{"formula": "(001) PtCu₂ surface", "sg": "#71", "case": "11.9 Å thick film", "xc": "GGA-PBE", "DOS within ~0.2 eV of EF [states/eV per atom]": 0.516}
{"formula": "CoPd", "sg": "Pmmn", "case": "(100) surface, 9.2 Å film", "xc": "DFT-LDA", "DOS within ~0.2 eV of EF [states/eV per atom]": 1.104, "spin polarization near EF [%]": -69.02, "largest local magnetic moment (spin contribution) [μ_B]": 2.042}
{"formula": "InGa2As2Sb", "sg": "P3m1", "xc": "DFT-LDA", "remark": "doubtful", "DOS within ~0.2 eV of EF [states/eV per atom]": 0.031}
{"formula": "beta-LiPb", "sg": "Pm-3m", "case": "(110) surface, 12.4 Å film", "xc": "GGA-PBEsol", "remark": "doubtful: the k-mesh, or the interpolation on it, may be too coarse", "DOS within ~0.2 eV of EF [states/eV per atom]": 0.278}
{"formula": "Hf₃Si₂", "sg": "#127", "xc": "DFT-LDA", "DOS within ~0.2 eV of EF [states/eV per atom]": 0.731}
{"formula": "(10-10) ZrTi₂N₃ surface", "sg": "#164", "case": "5.3 Å thick film", "xc": "WC", "remark": "doubtful: the average over energy may be far from the value at the Fermi level itself, and can even change the other way", "DOS within ~0.2 eV of EF [states/eV per atom]": 0.530}
{"formula": "(100) Pt₂Si surface", "sg": "#139", "case": "5.9 Å thick film", "xc": "GGA-PBEsol", "DOS within ~0.2 eV of EF [states/eV per atom]": 0.369}
{"formula": "bcc Fe", "sg": "Im-3m", "xc": "GGA-PBE", "DOS within ~0.2 eV of EF [states/eV per atom]": 0.923, "Fermi velocity averaged over the Fermi surface [10⁵ m/s]": 4.121, "spin polarization near EF [%]": 48.03, "largest local magnetic moment (spin contribution) [μ_B]": 2.175, "experiment": "ordered moment 2.2 μB (for Fe, polarized neutron diffraction)"}
{"formula": "D023 HfAl₃", "sg": "#139", "xc": "GGA-PBEsol", "DOS within ~0.2 eV of EF [states/eV per atom]": 0.293}
{"formula": "HfSTe", "sg": "#156", "xc": "PBE+D3(BJ)", "DOS within ~0.2 eV of EF [states/eV per atom]": 0.222, "Fermi velocity averaged over the Fermi surface [10⁵ m/s]": 3.880}
{"formula": "4H-Ag", "sg": "P63/mmc", "case": "(0001) surface, 16.9 Å film", "xc": "GGA-PBE", "DOS within ~0.2 eV of EF [states/eV per atom]": 0.295}
{"formula": "CuSn₄", "sg": "#68", "xc": "r²SCAN", "DOS within ~0.2 eV of EF [states/eV per atom]": 0.399}
{"formula": "(010) WZrSi₂ surface", "sg": "#26", "case": "14.9 Å thick film", "xc": "optB88-vdW", "DOS within ~0.2 eV of EF [states/eV per atom]": 0.590}
{"formula": "(100) RuCo₅ surface", "sg": "#12", "case": "18.3 Å thick film", "xc": "GGA-PBEsol", "remark": "doubtful", "DOS within ~0.2 eV of EF [states/eV per atom]": 1.429, "spin polarization near EF [%]": -22.37}
{"formula": "hcp Cd", "sg": "P63/mmc", "case": "(0001) surface, 5.6 Å film", "xc": "PBEsol+SOC", "DOS within ~0.2 eV of EF [states/eV per atom]": 0.320}
{"formula": "Li", "sg": "#229", "xc": "GGA-PBE", "DOS within ~0.2 eV of EF [states/eV per atom]": 0.480, "Fermi velocity averaged over the Fermi surface [10⁵ m/s]": 8.388}
{"formula": "(001) Pt2Mo-type VNi₂ surface", "case": "15.0 Å thick film", "xc": "r²SCAN", "DOS within ~0.2 eV of EF [states/eV per atom]": 1.052}
{"formula": "(001) Ti₂NbN₃ surface", "sg": "#71", "case": "9.2 Å thick film", "xc": "GGA-PBE", "DOS within ~0.2 eV of EF [states/eV per atom]": 0.427}
{"formula": "(100) Hf₂CSi surface", "sg": "#31", "case": "9.6 Å thick film", "xc": "GGA-PBE", "DOS within ~0.2 eV of EF [states/eV per atom]": 0.379}
{"formula": "Ti₂Ga", "sg": "#194", "xc": "GGA-PBEsol", "DOS within ~0.2 eV of EF [states/eV per atom]": 1.184}
{"formula": "AuH4CoO4", "sg": "P-1", "xc": "r²SCAN+rVV10", "remark": "doubtful", "DOS within ~0.2 eV of EF [states/eV per atom]": 0.196, "spin polarization near EF [%]": 78.58}
{"formula": "(11-20) ThAl₂ surface", "sg": "#191", "case": "4.4 Å thick film", "xc": "r²SCAN+rVV10", "DOS within ~0.2 eV of EF [states/eV per atom]": 1.183}
{"formula": "Co2HfSi2", "sg": "I4/mmm", "case": "(100) surface, 7.4 Å film", "xc": "GGA-PBEsol", "DOS within ~0.2 eV of EF [states/eV per atom]": 0.953}
{"formula": "(110) Ni₂GeSi surface", "sg": "#25", "case": "9.1 Å thick film", "xc": "PW91", "DOS within ~0.2 eV of EF [states/eV per atom]": 0.286}
{"formula": "LuZrSb", "sg": "I4/mmm", "case": "(100) surface, 4.3 Å film", "xc": "r²SCAN", "DOS within ~0.2 eV of EF [states/eV per atom]": 1.444}
{"formula": "L10 NiCu", "sg": "P4/mmm", "case": "(110) surface, 7.1 Å film", "xc": "DFT-LDA", "remark": "doubtful", "DOS within ~0.2 eV of EF [states/eV per atom]": 1.416}
{"formula": "(010) Mo₃Al surface", "sg": "#71", "case": "6.6 Å thick film", "xc": "PW91", "DOS within ~0.2 eV of EF [states/eV per atom]": 0.919}
{"formula": "Ti₃CN₂", "sg": "#164", "xc": "DFT-LDA", "DOS within ~0.2 eV of EF [states/eV per atom]": 0.367}
{"formula": "D022 VNi3", "sg": "I4/mmm", "case": "(100) surface, 7.0 Å film", "xc": "GGA-PBEsol", "DOS within ~0.2 eV of EF [states/eV per atom]": 1.219}
{"formula": "(110) HfTiN₂ surface", "sg": "#123", "case": "4.4 Å thick film", "xc": "GGA-PBEsol", "DOS within ~0.2 eV of EF [states/eV per atom]": 0.534}
{"formula": "CrAlB3", "sg": "Cm", "xc": "GGA-PBEsol", "remark": "doubtful", "DOS within ~0.2 eV of EF [states/eV per atom]": 0.165}
{"formula": "TiSi", "sg": "#65", "xc": "GGA-PBE", "DOS within ~0.2 eV of EF [states/eV per atom]": 0.589, "Fermi velocity averaged over the Fermi surface [10⁵ m/s]": 4.351}